Computed values

| Formula | Space group | System | Method | Remark | Result |
|---|---|---|---|---|---|
| purple plague (Al2Au) | - | tungsten at the aluminum position (W_Al), 1-in-16 replacement | vdW-DF-C09 | - | density of states within about 0.4 eV of the Fermi energy 0.271 states/eV per atom |
| Sr2OTe | Cmcm | (1 0 0)-oriented surface, slab thickness = 10.6 Å | HSE06 | - | calculated energy band gap 1.95 eV |
| InAuTe4 | P-1 | - | HSE12s | doubtful | calculated energy band gap 0.00 eV |
| Sn3ZnAu3 | R-3 | (11-20)-oriented surface, slab thickness = 7.9 Å | r²SCAN | - | surface energy per unit area 0.51 J/m2 |
| Cu6ZnGa | P-6m2 | - | r2SCAN+D3(BJ)-ATM | - | density of states within about 0.4 eV of the Fermi energy 0.278 states/eV per atom |
| CoCl3 | R-3 | freestanding sheet, 1 monolayer | r2SCAN+rVV10 | - | VBM depth below vacuum 7.19 eV |
| Al4Ag3Cu3Co4 | P-1 | - | r²SCAN | - | mean Cu–neighbor distance (12 nearest neighbors) 2.693 Å |
| ReSeTe | F-43m | (001) surface, 10.2 Å film | MACE-MPA-0 (machine-learned potential) | - | surface energy per unit area 0.39 J/m2 |
| tetragonal YOCl | P4/nmm | (100) surface, 9.7 Å film | PBEsol | - | EA 1.59 eV |
| ordered PbSe0.75Te0.25 | P4/mmm | (1 1 0)-oriented surface, slab thickness = 6.2 Å | PBEsol | - | VBM depth below vacuum 4.36 eV |
| ordered Cd0.8Hg0.2S0.4Se0.6 | P1 | neutral native mercury interstitial (Hg_i), supercell size: 30 atoms, reference: pure elements | HSE06 | - | energy of formation 2.32 eV |
| kotulskite (PdTe) | - | - | r²SCAN | - | density of states within about 0.4 eV of the Fermi energy 0.508 states/eV per atom |